Simulation summary

formula	symmetry	system	functional	remark	log10 of the vacancy concentration per host atom required to trap 50% of the He at 100 °C	log10 of the vacancy concentration per host atom required to trap 50% of the He at 400 °C	log10 of the vacancy concentration per host atom required to trap 50% of the He at 800 °C
TiSi2	Cmcm	He trapped at a vacancy of Ti	DFT-r2SCAN	not checked against measurements	-40.9	-23.1	-14.8
cubic cobalt monosilicide	P2_13, no. 198	bound He–vacancy pair, with the vacancy on the Si site,	RPBE on rescaled r2SCAN geometries	not checked against measurements	-50.3	-27.8	-17.3